Calculated properties

Compound & Case & Functional & Remark & Result \\
\hline
a-C:H with a hydrogen content of 36 at.% (simulation cell C₉₆H₅₄) & reaction C=C + HF → C(F)-CH of one molecule with one C=C bond, at one 1.34 Å bond picked as typical, with the attacked C bonded to 3 C, and the double bond's other C to 1 H and 2 C at angles of 118° and 118° to the bond, at the transition state & r2SCAN+rVV10 & the glass is a bond-switching model & partial-Hessian imaginary frequency (remaining host atoms fixed) 1204 cm⁻¹; distance from the attacked C to the double bond's other C 1.40 Å; interatomic distance from the attacked C center to the F of the reacting molecule 2.18 angstrom; distance d(F–H) between the molecule's F and the H being transferred 1.38 angstrom; distance from the double bond's other C to the transferred H 1.26 Å \\
amorphous Al2O3 with 7.2 OH per nm² & Si atom (bonded to 4 Cl, and to O of the surface) of intact adsorbed SiCl4, coverage 0.90 per nm² & r2SCAN+rVV10 & one small patch, and a learned potential made the glass; the surface is metastable, as it has a lower form; a bond of the surface opens & Si-Cl bond length (min) 2.06 angstrom; longest Si–Cl bond length 2.25 angstrom; length of the Si-O bond to the substrate 1.73 angstrom; vertical distance above the highest heavy atom of the adsorbate-free surface 1.0 angstrom \\
dissociative electron attachment to gas-phase CCl₂Br₂ yielding Br⁻ and CCl₂Br & - & PBE0-D3(BJ)//ωB97X-D3(BJ) & not checked against measurements & 0 K thermochemical limit for the reaction -1.12 eV \\
the reaction cyclo[CCH(O)CHCHCH]* → cyclo[CCCH(O)CHCH]* + H* on Ru(10-15) & - & harmonic transition-state theory on rev-vdW-DF2 & this method missed its lab check on barriers & log₁₀ of the forward rate constant kf (s⁻¹) at 200 °C 9.0; log₁₀ of the forward rate constant kf (s⁻¹) at 300 °C 9.8; log₁₀ of the forward rate constant kf (s⁻¹) at 400 °C 10.3; 300 °C reverse rate constant per site at unit coverages, log10(k/s⁻¹) 7.0 \\
the gas-phase ion-pair formation e⁻ + RuCp(SiH3)(CO) → Ru(SiH3)(CO)⁺ (rearranged) + Cp⁻ + e⁻ & - & B2GP-PLYP-D3(BJ)//ωB97X-D3(BJ) & not checked against measurements & 0 K thermochemical limit for the reaction 9.83 eV \\
free pair of neutral chromium and ruthenium atoms & lowest state found, referenced to the free atoms & scalar-relativistic Hartree-Fock & not checked against measurements & pair potential V(r) at r = 0.25 Å 10772.1 eV; pair potential V(r) at r = 0.3 Å 7043.8 eV; pair potential V(r) at r = 0.35 Å 4710.5 eV; pair potential V(r) at r = 0.4 Å 3289.0 eV; pair potential V(r) at r = 0.45 Å 2360.7 eV; pair potential V(r) at r = 0.5 Å 1732.0 eV \\
bilayer of α-In2Se3-type In2S3 (fourfold side up) on α-In2Se3-type In2S3 (fourfold side down) sliding from AbBcA BaCcB to AbBcA CbAaC stacking & sites labeled bottom to top, uppercase for anions and lowercase for cations & optB86b-vdW & not checked against measurements & 2D elastic tensor component C11 of one layer 78.9 N/m; 2D elastic tensor component C12 of one layer 28.6 N/m \\
reaction Rh(MeCp)(chd)* + O* → Rh(cyclo[C(CH2)CHCHCHCH])(chd)* + OH* on Rh(211) & chd: 1,3-cyclohexadiene & RPBE//rev-vdW-DF2 & - & reaction barrier referenced to the separately adsorbed reactants 1.18 eV \\
the reaction SiClOC(CH3)(CHC(CH3)(O))* → acac* + SiCl* on Ni/Si-terminated NiSi(111) & acac: acetylacetonate & rev-vdW-DF2 & the barrier may be too low, as DFT didn't follow the whole path & O–Si distance in the transition state, breaking bond 2.52 angstrom; magnitude of the imaginary vibrational wavenumber at the saddle point, slab kept rigid 40 cm⁻¹; net Bader charge on the adsorbate in the activated complex -1.93 e; zero-point energy correction to the forward activation energy -0.02 eV \\
wurtzite ZnO with 8.33% Ca on the cation sublattice & (0001) film, 0% biaxial strain, one Zn₄₄Ca₄O₄₈ SQS & HSE06 on r2SCAN+rVV10 geometries & this method missed its lab check & theoretical band gap Eg (counting any defect levels) 2.78 eV \\
aqueous oxidation of the Ge-Ge bond of GeH3-GeH3 (a cluster model of germanium) by peracetic acid & etchant conc. 1 M, single-step oxidation, 3 added explicit H₂O & PBE0-D3(BJ)/SMD//B3LYP-D4 & this method missed its lab check; the change with temperature is unreliable; B3LYP-D4 and ωB97M-V disagree, so the saddle may be misplaced; ωB97M-V's barriers for Ge and SiGe are far above those from measured etch rates & log10 of the reaction rate per bond in 1/s from the Eyring equation at 80 °C with 1 M etchant -8.1 \\
C₂H₄N₃⁺(aq) & singlet, protonated at ring N ×2; ligand, in any protonation state: 1,2,4-triazole & ωB97M-V/SMD//B3LYP-D4 with no outer waters & - & intrinsic atomic orbital (IAO) charge of the most negative donor atom -0.33 e; max q_IAO(H) 0.406 e \\
gas-phase reaction CoCp(CO) + cyclo[NHSiH2NHSiH2] → CoH(cyclo[NSiH2NHSiH2])Cp(CO) & second reactant: a molecular model of a silazane ring of two Si; surface modeled: silicon nitride & ωB97M-V//ωB97X-D3(BJ) & - & quantum tunnelling correction factor at 100 °C from the Eckart model for the singlet pathway's highest transition state 2.1; quantum tunnelling correction factor at 200 °C from the Eckart model for the singlet pathway's highest transition state 1.6; quantum tunnelling correction factor at 300 °C from the Eckart model for the singlet pathway's highest transition state 1.3; quantum tunnelling correction factor at 400 °C from the Eckart model for the singlet pathway's highest transition state 1.2 \\
InGaZnO₄ in the amorphous state & O atom (bonded to 3 In and 1 Ga; 2.95 Å from the defect) at an O vacancy (charge 0; the missing O was bonded to 1 In and 3 Ga; nearest metals Ga at 1.8 Å, Ga at 2.3 Å, Ga at 2.3 Å, In at 2.4 Å and Ga at 3.6 Å) & LAK on r2SCAN geometries & such values missed their lab check; a learned potential made the glass; it may ionize in a larger cell; the sign means little, as η is near 1 & ¹⁷O quadrupole coupling constant (C_Q) -2.56 MHz \\
H-terminated Si(100)-(2×1), one H per dimer atom & etch step (*Si)SiF3 + HF(g) + HF(g) → *SiH + HF(g) + SiF4(g) (HF breaking the last Si-Si back bond, with a second HF as the proton's relay; once the site has reacted with 2 HF), cell area 1.18 nm² & r2SCAN+rVV10 & not checked against measurements & joint adsorption energy of both molecules prior to reaction, with negative values for bound states -0.73 eV; energy of the separated products relative to the separated reactants -1.50 eV; reaction energy before product desorption, relative to the separated reactants -2.04 eV; desorption energy of the two gaseous products together 0.54 eV \\
CNH* dissociation to CN* + H* over the hexagonal MoSi₂(101̄1) surface with Si termination & - & harmonic transition-state theory on rev-vdW-DF2 & this method missed its lab check on barriers; the surface itself rearranges & 300 °C reverse rate constant per site at unit coverages, log10(k/s⁻¹) 2.5 \\